Calculated properties

Be2Cd2SeTe3 in C2 by GGA-PBEsol → direction-averaged hole mass mh (harmonic mean) 0.243 m_0, Voigt–Reuss–Hill shear modulus 24.96 GPa, isotropic Young's modulus in the Voigt–Reuss–Hill (VRH) scheme 64.70 GPa, Poisson's ratio (Voigt–Reuss–Hill average) 0.296, aggregate compressional wave velocity VP 3.900 km/s
Li2MnF6 in P-3m1, +2% biaxial strain in the (0001) plane by GGA-PBEsol (remark: doubtful) → direction-averaged hole mass mh (harmonic mean) 5.599 m_0
CuAu-ordered Ga0.5Al0.5As in P-4m2 by GGA-PBE → direction-averaged hole mass mh (harmonic mean) 0.133 m_0
Hf2TiS6 in C2/m by rev-vdW-DF2 → direction-averaged hole mass mh (harmonic mean) 0.620 m_0